| Compound | Symmetry | System | Functional | Remark | Result |
|---|---|---|---|---|---|
| intermetallic KYPt7 | No. 166 | - | DFT-r2SCAN | - | surface energy for the energetically favored orientation and termination 0.52 J m-2 |
| zinc manganese molybdenum oxide (ZnMnMo4O8) | No. 216 | - | r²SCAN+U | - | maximum local magnetic moment 4.07 μ_B; magnetic polarization J 0.00 T; FM stabilisation energy against the most favourable competing order -172 meV per magnetic atom |
| lanthanum tungsten oxide (La2WO6) | No. 19 | - | r²SCAN+U | - | modulus of elasticity in shear 34 GPa; elastic modulus 92 GPa |
| Ra(NO3)2 | No. 62 | - | r²SCAN+rVV10 | - | mass density 4.35 g/cm³; decomposition energy (negative if stable) 30 meV/atom; cohesive energy 4.33 eV per atom |
| bismuth oxide (Bi2O3) | No. 114 | - | DFT-r2SCAN | no self-trapped carrier was found | self-trapping energy EST for electrons 0.00 eV |
| nickel gallium silicide (Ni3Ga2Si3) | No. 166 | (11-20) surface, no spin | DFT-r2SCAN | - | specific surface energy 1.29 J m-2 |
| GdFeO3-type NaPaO3 | - | - | DFT-r2SCAN | - | volume per atom 14.5 A^3/atom |
| hafnium palladium aluminum silicide (Hf6Pd16AlSi6) | No. 225 | - | DFT-r2SCAN | - | volume per atom 15.4 A^3/atom |
| zinc platinum oxide (ZnPtO3) | No. 148 | - | DFT-r2SCAN | - | volume per atom 10.8 A^3/atom |
| CuHgPS4 | No. 33 | - | DFT-r2SCAN | - | ΔEf -0.31 eV per atom |
| SrMg4Te5 | P213 | - | r²SCAN+rVV10 | - | theoretical band-gap energy 2.88 eV |
| wurtzite CuI | No. 186 | (11-20) surface | DFT-r2SCAN | - | specific surface energy 0.13 J m-2 |